Computed values

The neutral H interstitial in α-cristobalite silicon(IV) oxide (supercell of 24 atoms, under oxygen-rich conditions) was studied in WC (remark: doubtful: it includes the strain energy of another functional's geometry), where its E_form equals 2.13 eV.
B2 IrGa (110) (4.3 Å thick film) was studied in r²SCAN (remark: doubtful: it includes the strain energy of another functional's geometry), where its surface energy γ equals 1.77 J m⁻².
Within PBE+D3(BJ), a sheet of InTe (P63/mmc) (1 layer) is found to have an E_vac − E_CBM of 3.84 eV.
Within optB88-vdW, a (0001) film of Cu (about 14 Å thick) is found to have a work function Φ of 5.08 eV.
Within RPBE, a neutral Sc self-interstitial in bixbyite scandium sesquioxide (supercell size: 40 atoms) is found to have a calculated largest gap near EF of 3.441 eV and a calculated E_LUMO − E_HOMO of 0.000 eV. Measurements on undoped Sc2O3 (cubic, Ia-3) find a band gap of 6.0 eV.
The (11-20) face of FePd (iron palladium) (R-3m) (5.3 Å thick film) was studied in GGA-PBEsol, where its net magnetic moment μ equals 1.65 μB per atom.
rock-salt cadmium monoxide (001) (21.2 Å thick film) was studied in GGA-PBEsol (remark: doubtful), where its work function Φ equals 4.96 eV.
Pt at a substitutional site in hcp iridium (1 out of 36) was studied in r²SCAN, where its density of states N(E) averaged over approximately EF ± 0.4 eV equals 1.130 states/eV per atom.
MoVS4 (Pmma) was studied in PBE+D3(BJ), where its enthalpy of formation equals -0.98 eV atom⁻¹.
Within vdW-DF-C09, a (10-10) film of BaMg2 (about 11 Å thick, with Cd for the outermost Mg) is found to have a density of states N(E) averaged over approximately EF ± 0.2 eV of 0.838 states/eV per atom.
A freestanding sheet of CdI2-type magnesium dibromide (P-3m1) (4-layer-thick film) was studied in r2SCAN+D3(BJ), where its E_vac − E_CBM equals 2.28 eV.
A sheet of InSe was studied in HSE, where its ionization energy equals 6.35 eV.
Within GGA-PBE, a (001) thin film of HfC (hafnium(IV) carbide) (thickness ≈ 9 Å, Nb substituted for the outermost Hf) is found to have a density of states N(E) averaged over approximately EF ± 0.2 eV of 0.204 states/eV per atom.
AgBiO2 (C2/m) was studied in PET-OMat-S (machine-learned potential), where its mean atomic volume equals 19.0 A^3/atom.
Within MACE-MPA-0 (machine-learned potential), neutral antisite Pt on the Ni sublattice (next to 2 Co, 2 Mn, 2 Ni and 6 Pt) in MnCoPt3Ni3 (P-4m2) (relative to the pure elements, supercell of 32 atoms) is found to have an E_form of 0.00 eV.
Within PBE0@PBE, Sb4SSeTe4 (Cm) is found to have a calculated band gap of 0.90 eV.